Calculated properties

Within spin-polarised G₀W₀@HSE06, InCrO3 (R-3) (start: HSE06) is found to have a margin from the conduction edge up to the lowest empty d level by G0W0 from HSE06 of 0.70 eV.